{"formula": "In₂GaAlSb₄", "sg": "Pm, #6", "xc": "PBEsol", "polycrystalline shear modulus in the Voigt-Reuss-Hill approximation [GPa]": 23.58, "Young's modulus E in the Hill approximation [GPa]": 60.54, "Poisson's ratio (Hill)": 0.283, "hardness (Vickers, empirical estimate) [GPa]": 3.561, "polycrystalline longitudinal sound velocity [km s⁻¹]": 3.828, "polycrystalline transverse sound velocity [km s⁻¹]": 2.104}
{"formula": "TiIrAl", "sg": "P-62m", "xc": "MACE-MPA-0 (machine-learned potential)", "polycrystalline shear modulus in the Voigt-Reuss-Hill approximation [GPa]": 68.31, "Young's modulus E in the Hill approximation [GPa]": 180.1, "C11 [GPa]": 274.2, "C12 [GPa]": 150.8, "C13 [GPa]": 107.8, "C33 [GPa]": 224.8}
{"formula": "Ga₂Al₂PSb₂As", "sg": "C2, #5", "xc": "PET-OMat-S (machine-learned potential)", "polycrystalline shear modulus in the Voigt-Reuss-Hill approximation [GPa]": 34.92, "Young's modulus E in the Hill approximation [GPa]": 86.98, "highest Γ-point phonon frequency of the simulation cell [cm^-1]": 387.4, "mixing enthalpy with respect to Fmm2 Ga₂Al₂PAs₃ and Fmm2 Ga₂Al₂PSb₃ [meV per atom]": 4.678, "Poisson's ratio (Hill)": 0.246, "hardness (Vickers, empirical estimate) [GPa]": 5.272}
{"formula": "Mg₂Pd₃Sb", "sg": "P-3m1, #164", "xc": "PET-OMat-S (machine-learned potential)", "polycrystalline shear modulus in the Voigt-Reuss-Hill approximation [GPa]": 29.72, "Young's modulus E in the Hill approximation [GPa]": 81.24, "C11 [GPa]": 158.7, "C12 [GPa]": 74.69, "C13 [GPa]": 69.49, "C33 [GPa]": 168.2}
{"formula": "HfTiMoCu", "sg": "P4mm", "xc": "PET-OMat-S (machine-learned potential)", "polycrystalline shear modulus in the Voigt-Reuss-Hill approximation [GPa]": 39.16, "Young's modulus E in the Hill approximation [GPa]": 107.1, "C11 [GPa]": 202.8, "C12 [GPa]": 118.4, "C13 [GPa]": 96.99, "C33 [GPa]": 186.9}
{"formula": "ZnSiO₃", "sg": "R3c, #161", "xc": "PET-OMAD-S+D3(BJ) (machine-learned potential)", "polycrystalline shear modulus in the Voigt-Reuss-Hill approximation [GPa]": 149.9, "Young's modulus E in the Hill approximation [GPa]": 377.7, "C11 [GPa]": 521.9, "C12 [GPa]": 200.2, "C13 [GPa]": 135.3, "C33 [GPa]": 407.1}
{"formula": "AlRhF₆", "sg": "R-3, #148", "xc": "PBEsol", "polycrystalline shear modulus in the Voigt-Reuss-Hill approximation [GPa]": 47.41, "Young's modulus E in the Hill approximation [GPa]": 108.4, "highest Γ-point phonon frequency of the simulation cell [cm^-1]": 649.5, "mixing enthalpy with respect to R-3c RhF₃ and R-3c AlF₃ [meV per atom]": 54.18, "Poisson's ratio (Hill)": 0.144, "polycrystalline longitudinal sound velocity [km s⁻¹]": 5.016}
{"formula": "SnGeSi4", "sg": "I-4m2", "xc": "PET-OMAD-S (machine-learned potential)", "polycrystalline shear modulus in the Voigt-Reuss-Hill approximation [GPa]": 37.39, "Young's modulus E in the Hill approximation [GPa]": 95.97, "C11 [GPa]": 132.0, "C12 [GPa]": 35.34, "C13 [GPa]": 55.13, "C33 [GPa]": 109.0}
{"formula": "Mg₄AuAg₂", "sg": "R-3m, #166", "xc": "SevenNet-0 (machine-learned potential)", "polycrystalline shear modulus in the Voigt-Reuss-Hill approximation [GPa]": 16.43, "Young's modulus E in the Hill approximation [GPa]": 44.77, "C11 [GPa]": 84.99, "C12 [GPa]": 49.95, "C13 [GPa]": 34.33, "C33 [GPa]": 82.65}
{"formula": "Cd₅HgTe₆", "sg": "P31m, #157", "xc": "SevenNet-l3i5 (machine-learned potential)", "polycrystalline shear modulus in the Voigt-Reuss-Hill approximation [GPa]": 11.25, "Young's modulus E in the Hill approximation [GPa]": 30.54, "highest Γ-point phonon frequency of the simulation cell [cm^-1]": 141.6, "mixing enthalpy with respect to P63mc CdTe and P63mc HgTe [meV per atom]": 2.963, "Poisson's ratio (Hill)": 0.357, "polycrystalline longitudinal sound velocity [km s⁻¹]": 2.960}
{"formula": "Rb₃Na₃As₂", "sg": "R-3m, #166", "xc": "SevenNet-l3i5 (machine-learned potential)", "polycrystalline shear modulus in the Voigt-Reuss-Hill approximation [GPa]": 4.95, "Young's modulus E in the Hill approximation [GPa]": 13.12, "C11 [GPa]": 18.92, "C12 [GPa]": 7.36, "C13 [GPa]": 8.03, "C33 [GPa]": 31.26}
{"formula": "Li6TePo2", "sg": "Immm", "xc": "PET-MAD-S 1.6 (machine-learned potential)", "polycrystalline shear modulus in the Voigt-Reuss-Hill approximation [GPa]": 16.71, "Young's modulus E in the Hill approximation [GPa]": 41.07, "highest Γ-point phonon frequency of the simulation cell [cm^-1]": 351.8, "Poisson's ratio (Hill)": 0.229, "polycrystalline longitudinal sound velocity [km s⁻¹]": 3.271, "polycrystalline transverse sound velocity [km s⁻¹]": 1.939}
{"formula": "In₈P₇As", "sg": "R3m, #160", "xc": "PBEsol", "polycrystalline shear modulus in the Voigt-Reuss-Hill approximation [GPa]": 31.50, "Young's modulus E in the Hill approximation [GPa]": 81.40, "C11 [GPa]": 114.1, "C12 [GPa]": 44.20, "C13 [GPa]": 37.16}
{"formula": "VNb₂Mo₅", "sg": "I4/mmm, #139", "xc": "PET-OMAD-S (machine-learned potential)", "polycrystalline shear modulus in the Voigt-Reuss-Hill approximation [GPa]": 71.67, "Young's modulus E in the Hill approximation [GPa]": 194.0, "C11 [GPa]": 366.8, "C12 [GPa]": 149.2, "C13 [GPa]": 147.4, "C33 [GPa]": 365.6}
{"formula": "ZrRu₄Si₃", "sg": "P4/mmm, #123", "xc": "MACE-MPA-0 (machine-learned potential)", "polycrystalline shear modulus in the Voigt-Reuss-Hill approximation [GPa]": 110.6, "Young's modulus E in the Hill approximation [GPa]": 292.2, "C11 [GPa]": 406.7, "C12 [GPa]": 221.0, "C13 [GPa]": 190.4, "C33 [GPa]": 426.5}
{"formula": "CsTlHfF₆", "sg": "P312, #149", "xc": "PET-MAD-S 1.6 (machine-learned potential)", "polycrystalline shear modulus in the Voigt-Reuss-Hill approximation [GPa]": 5.71, "Young's modulus E in the Hill approximation [GPa]": 15.26, "C11 [GPa]": 38.36, "C12 [GPa]": 28.90, "C13 [GPa]": 11.84, "C33 [GPa]": 10.04}